Computed values

compound & symmetry & system & theory & remark & result \\
\hline
Al$_6$Pt$_4$Ba & P$\bar{6}$m2 & neutral aluminum antisite on the platinum site (9-fold site), 33-site supercell & r2SCAN meta-GGA & - & DOS within ~0.4 eV of E$_F$ 0.308 states/eV per atom \\
Pd$_6$YLa & P4/mmm & zirconium incorporated on the yttrium sublattice, substituted fraction x = 1/4 & SOGGA & - & DOS within ~0.4 eV of E$_F$ 0.400 states/eV per atom \\
Ni$_5$Ir$_4$ & I4/mmm & - & r2SCAN+rVV10 & - & DOS within ~0.4 eV of E$_F$ 1.371 states/eV per atom \\
Ti$_3$Se$_4$ & P6$_3$/m & iodine incorporated on the selenium sublattice (4-fold site), substituted fraction x = 1/16 & DFT-LDA & - & DOS within ~0.4 eV of E$_F$ 0.647 states/eV per atom \\
Y2PtZn3 & Pmm2 & neutral Zn vacancy (next to 3 Zn), 24-atom cell & HISS & - & DOS within ~0.4 eV of E$_F$ 0.533 states/eV per atom \\
NbTa$_5$C$_3$ & P3m1 & tungsten incorporated on the tantalum sublattice (site 4 of 5), substituted fraction x = 1/20 & HISS & - & DOS within ~0.4 eV of E$_F$ 0.222 states/eV per atom \\
SnAu$_2$Y$_2$ & P4$_2$/mnm & - & HSE06 hybrid DFT & - & DOS within ~0.4 eV of E$_F$ 0.358 states/eV per atom \\
ZrTi3Se8 & R-3m & - & r2SCAN+rVV10 & - & DOS within ~0.4 eV of E$_F$ 0.227 states/eV per atom \\
CuPdLa$_2$Ge$_2$ & P$\bar{6}$m2 & neutral germanium vacancy (next to 3 Pd), 24-site supercell & DFT (PBEsol) & doubtful: the cell's symmetry or starting geometry may have kept it from a lower structure & DOS within ~0.4 eV of E$_F$ 0.579 states/eV per atom \\
Sn$_3$TaS$_7$Se & P3m1 & niobium incorporated on the tantalum sublattice, substituted fraction x = 1/4 & TM & - & DOS within ~0.4 eV of E$_F$ 0.191 states/eV per atom \\
Pd$_8$MgCa$_3$ & Cm & - & HSE06 hybrid DFT & - & DOS within ~0.4 eV of E$_F$ 0.375 states/eV per atom \\
Mg9Si5 & P63/m & Pt substituting for Si (site 3 of 3), 1 in 10 & HSE06 hybrid DFT & - & DOS within ~0.4 eV of E$_F$ 0.196 states/eV per atom \\
Al$_2$Au$_3$Mn & C2/m & molybdenum incorporated on the manganese sublattice, substituted fraction x = 1/6 & BLYP & not the ground state; doubtful & DOS within ~0.4 eV of E$_F$ 0.389 states/eV per atom; spin polarization near E$_F$ -9.67 %; total spin magnetic moment of the cell 17.39 μ_B; maximum spin magnetic moment on a single atom 3.856 μ_B \\
Al$_8$CoRu$_7$ & Cmmm & - & BEEF-vdW & - & DOS within ~0.4 eV of E$_F$ 0.741 states/eV per atom \\
Ca$_3$NTe & R$\bar{3}$m & - & rMS-RPBEl & - & DOS within ~0.4 eV of E$_F$ 0.366 states/eV per atom \\
Cu$_7$Rh & Fm$\bar{3}$m & neutral rhodium antisite on the copper site (next to 10 Cu and 2 Rh), 32-site supercell & r2SCAN+SOC & - & DOS within ~0.4 eV of E$_F$ 0.475 states/eV per atom \\